Calculated properties

We ran r²SCAN on Ti5V7 (space group P-3m1) and found that its highest spin moment in any atom-centred sphere is 0.95 μB. We ran r2SCAN+rVV10 on hexagonal RuY6Te2 (space group P-62m, hexagonal) and found that its imaginary dielectric function ε2 (interband only) at 3 eV is 10 and its imaginary dielectric function ε2 (interband only) at 5 eV is 7.2. When Zr6AlS2 (space group Pnnm) is calculated with r²SCAN, the avg. Bader charge (Zr) is 0.80 e, the avg. Bader charge (Al) is -1.49 e and the avg. Bader charge (S) is -1.65 e. When orthorhombic AlMnRbTe3 (space group Cmcm, orthorhombic) is calculated with r2SCAN+rVV10, the effective electron mass in the a direction is 0.15 m_e, the electron effective mass along c is 1.1 m_e and the me* along b is 1.7 m_e. We ran r2SCAN + spin-orbit coupling on monoclinic Ga10Sr3GeO20 (space group C2/m, monoclinic) and found that its valence-band spin-splitting energy is 0.00 meV, its spin-splitting parameter α of the valence band is 0.00 eV Å, its conduction-electron spin splitting is 0.00 meV and its conduction-band spin-splitting coefficient α is 0.00 eV Å. When hexagonal Zn4Sc3Si2 (space group P-62m, hexagonal) is calculated with r²SCAN, the V/N is 16.4 Å³/atom. We ran r²SCAN on tetragonal Ni9MoTi2 (space group P4/mmm, tetragonal) and found that its nearest-neighbour Ti–Ni distance is 2.52 angstrom, its nearest-neighbour Mo–Ni distance is 2.53 angstrom and its nearest-neighbour Ni–Ni distance is 2.53 angstrom. When orthorhombic RuMnMg2As2 (space group Ibam, orthorhombic) is calculated with r²SCAN, the total magnetic moment per atom is 0.00 μ_B/atom.